scission of surface-bound CH3NH into surface-bound CH3 and NH on the Al/Rh termination of RhAl(110) by rev-vdW-DF2 (remark: this method missed its lab check) => activation barrier relative to the adsorbed reactant 1.66 eV
CH2C(O)CHCC(CC)CC(ads) → CH2C(O)CHCC(C)CC(ads) + C(ads) on Ru(10-11) by optB88-vdW//rev-vdW-DF2 (remark: the same calculation in rev-vdW-DF2 missed its lab check) => activation barrier relative to the adsorbed reactant 1.05 eV
CHOH* dissociation to CH* and OH* on the silicon-terminated hexagonal MoSi2(10-11) surface by optB88-vdW//rev-vdW-DF2 (remark: the same calculation in rev-vdW-DF2 missed its lab check) => activation barrier relative to the adsorbed reactant 0.31 eV
CNH(ads) → NH(ads) + C(ads) on Mo(110) by rev-vdW-DF2 (remark: this method missed its lab check) => activation barrier relative to the adsorbed reactant 0.97 eV
*CH4 → *CH3 + *H over Rh(211) by optB88-vdW//rev-vdW-DF2 (remark: the same calculation in rev-vdW-DF2 missed its lab check) => activation barrier relative to the adsorbed reactant 0.52 eV, transition-state energy referenced to the vapour-phase reactant 0.27 eV
the reaction Al(C2H5)2Cl* → Al(C2H5)Cl* + C2H5* on Al/Co-terminated CoAl(110) by rev-vdW-DF2 (remark: this method missed its lab check) => activation barrier relative to the adsorbed reactant 0.01 eV, transition-state energy referenced to the vapour-phase reactant -1.76 eV
transfer of one F atom from adsorbed Al(CH3CH(CH2)CH3)F2 to the Al-terminated γ-TiAl(110) surface to leave adsorbed Al(CH3CH(CH2)CH3)F by optB88-vdW//rev-vdW-DF2 (remark: the same calculation in rev-vdW-DF2 missed its lab check) => activation barrier relative to the adsorbed reactant 0.64 eV, transition-state energy referenced to the vapour-phase reactant -1.46 eV
Ta(NH2)F4* dissociation into TaF4* + NH2* on the nitrogen-terminated (10-11) surface of ε-TaN by r²SCAN+rVV10//rev-vdW-DF2 (remark: the same calculation in rev-vdW-DF2 missed its lab check; an earlier saddle may be higher) => activation barrier relative to the adsorbed reactant 0.67 eV
decomposition of *CH2NH to *CH2 and *NH over ScSi(010) terminated by both Sc and Si (lattice constants c < a < b) by r²SCAN+rVV10//rev-vdW-DF2 (remark: the same calculation in rev-vdW-DF2 missed its lab check; the program warned about an electronic state) => activation barrier relative to the adsorbed reactant 1.58 eV, transition-state energy referenced to the vapour-phase reactant -0.30 eV
*CH3NH → *CH3N + *H over Cu(111) by r²SCAN+rVV10//rev-vdW-DF2 (remark: the same calculation in rev-vdW-DF2 missed its lab check) => activation barrier relative to the adsorbed reactant 1.29 eV
cleavage of CCHCHCHC* into CHCHCHC* and a carbon adatom on the Si/Ti-terminated (131) facet of C54-phase TiSi2 (axis convention a < b < c) by r²SCAN+rVV10//rev-vdW-DF2 (remark: the same calculation in rev-vdW-DF2 missed its lab check) => activation barrier relative to the adsorbed reactant 1.85 eV
NiSi2(111) surface reaction SiCl2N(C(CH3)(NCH(CH3)2))(CH(CH3)2) → iPr-amd + SiCl2 (Si termination, all species adsorbed), iPr-amd: N,N'-diisopropylacetamidinate by r²SCAN+rVV10//rev-vdW-DF2 (remark: the same calculation in rev-vdW-DF2 missed its lab check) => activation barrier relative to the adsorbed reactant 1.00 eV
the reaction NH2* → NH* + H* on Ir(211) by rev-vdW-DF2 (remark: this method missed its lab check) => activation barrier relative to the adsorbed reactant 1.38 eV
reaction TiCpCl* → Ti(Cp)* + Cl* on N/Ti-terminated TiN(100) by optB88-vdW//rev-vdW-DF2 (remark: the same calculation in rev-vdW-DF2 missed its lab check) => activation barrier relative to the adsorbed reactant 1.45 eV
CH3CH2CH2_ads → CH3CH2CH_ads + H_ads on aluminum-terminated Al3Ta(110) by r²SCAN+rVV10//rev-vdW-DF2 (remark: the same calculation in rev-vdW-DF2 missed its lab check) => activation barrier relative to the adsorbed reactant 1.52 eV
reaction SiCl2I2(a) → SiClI2(a) + Cl(a) on RhSi(011) in the MnP structure with Si termination (axes b < a < c) by optB88-vdW//rev-vdW-DF2 (remark: the same calculation in rev-vdW-DF2 missed its lab check; a reactant or product has no intact minimum; further bonds break past the saddle) => activation barrier relative to the adsorbed reactant 0.23 eV, transition-state energy referenced to the vapour-phase reactant -0.72 eV